Calculated properties

monoclinic hafnium oxide, complex formed by a substitutional C impurity at the O site and a substitutional S impurity at the O site, charge -1, spin 1/2, on the O site with 4 Hf at a mean 2.20 Å and the O site with 3 Hf at a mean 2.08 Å, about C1 symmetry, nucleus: Hf with 6 O at 2.08 to 2.31 Å and 1 C at 2.17 Å, 2.17 Å from the atom with the most spin / r2SCAN on HSE06 geometries (remark: this charge is never the stable one) / ∫(ρ↑ − ρ↓) dV over the atom's Voronoi cell 0.092 electrons